compound & space group & system & functional & remark & result \\
\hline
TaNb2V3N6 & P-6m2 & - & RPBE & - & N(E) within ~0.4 eV of E_F 0.192 states/eV per atom \\
As5GaIn4 & #44 & - & PET-OMat-S (machine-learned potential) & - & formation enthalpy -0.25 eV/atom \\
AlTi & #12 & substitutional vanadium impurity at the Ti site, 1 of 18 replaced & r²SCAN+rVV10 & - & N(E) within ~0.4 eV of E_F 0.624 states/eV per atom \\
Ni & #225 & neutral H interstitial (H_i), vs. pure elements, 27 atoms/cell & GGA-PBE & - & ΔE_f 0.10 eV \\
B2NbTi & #31 & (100) face, 9.3 Å thick film & GGA-PBE & - & electron work function 3.86 eV \\
CdISb3Zn & #9 & - & PET-MAD-S 1.6+D3(BJ) (machine-learned potential) & - & lowest zone-center optical phonon frequency (negative if imaginary) 31.42 cm-1 \\
Co2CuS4 & #141 & substitutional Bi impurity at the Cu site (Bi_Cu), 1 of 4 replaced & GGA-PBEsol & - & ΔE_sub 1.88 eV \\
LiMg2 & #155 & - & PET-MAD-S 1.6 (machine-learned potential) & - & formation enthalpy -0.03 eV/atom \\
CoNiSi2 & #4 & (001) face, 4.4 Å thick film & GGA-PBE & - & N(E) within ~0.2 eV of E_F 0.545 states/eV per atom \\
PbGe3SSeTe2 & Pmm2 & - & SevenNet-l3i5 (machine-learned potential) & - & volume per atom 27.5 Å3/atom \\
Hf2S6Sn & #12 & atomically thin sheet, 1L & HSE06@PBE & - & ionization potential (IP) 7.15 eV \\
Li2MnO2 & #164 & - & GGA-PBE & - & largest local magnetic moment (spin contribution) 4.329 μB \\
Sn2SSe3 & P3m1 & Nb substituting for Sn (next to 6 Se), 1 in 8 & HSE & doubtful: the step to a band edge, which was taken from another method's bands, may not hold here & calculated HOMO-LUMO gap 0.000 eV \\
SeTeW & #186 & atomically thin sheet, 2-layer stack & HSEsol & - & calculated direct band gap 1.439 eV \\
Pb4Se5Sn & #139 & - & MACE-MPA-0 (machine-learned potential) & - & volume per atom 29.7 Å3/atom \\
theta-CuGa2 & - & substitutional Pt impurity at the Cu site (Pt_Cu), doped with 12.5% platinum and biaxially strained by -0.75% in the (001) plane & WC & - & N(E) within ~0.4 eV of E_F 0.266 states/eV per atom \\